{"formula": "amorphous-phase InGaZnO4", "case": "O atom (bonded to 1 Ga and 2 Zn at 1.82 to 1.97 Å), pristine, quenched model 2", "xc": "r2SCAN meta-GGA", "remark": "such values missed their lab check; a learned potential made the glass", "electric quadrupole coupling constant C_Q of the O-17 nucleus [MHz]": 4.02, "asymmetry parameter η of the electric field gradient tensor": 0.51}